PBEsol predicts that orthorhombic IrPPd3Pt4 in Cmcm (wavelength: 633, thickness: 10) has a mean absorption cross section per unit volume of a small sphere in water at wavelengths from 400 to 700 nm of 13.0 μm² per μm³, a mean absorption cross section per unit volume of a small sphere in water at wavelengths from 700 to 1350 nm of 2.8 μm² per μm³ and a mean interband contribution to Im ε between 800 and 2500 nm of 83.2.

r2SCAN predicts that CaBe2Ge2-type Pd2Sb2Sr has a solar absorptance αs (flat surface) of 39 %, a plasmonic quality factor −ε1/ε2 at 633 nm of 0.87, a reflectance at 633 nm of 62 % and a light transmittance τv of a layer of thickness 10 nm under daylight illumination of 57 %.